DFT-r2SCAN gives SrRuAs$_2$ [No. 129] a volume-specific absorption cross-section σ$_{abs}$/V of a small sphere in H₂O (400–700 nm) of 20 μm²/μm³ and a volume-specific absorption cross-section σ$_{abs}$/V of a small sphere in H₂O (700–1350 nm) of 5.8 μm²/μm³. DFT-r2SCAN predicts that LuCo$_3$B$_2$ [No. 191] has a volume-specific absorption cross-section σ$_{abs}$/V of a small sphere in H₂O (400–700 nm) of 16 μm²/μm³ and a volume-specific absorption cross-section σ$_{abs}$/V of a small sphere in H₂O (700–1350 nm) of 4.7 μm²/μm³. DFT-r2SCAN predicts that LaMg7Cu5 [Imm2] has a volume-specific absorption cross-section σ$_{abs}$/V of a small sphere in H₂O (400–700 nm) of 22 μm²/μm³ and a volume-specific absorption cross-section σ$_{abs}$/V of a small sphere in H₂O (700–1350 nm) of 3.3 μm²/μm³. DFT-r2SCAN predicts that WNi2Ir [Pmmn] has a volume-specific absorption cross-section σ$_{abs}$/V of a small sphere in H₂O (400–700 nm) of 7.3 μm²/μm³ and a volume-specific absorption cross-section σ$_{abs}$/V of a small sphere in H₂O (700–1350 nm) of 3.2 μm²/μm³.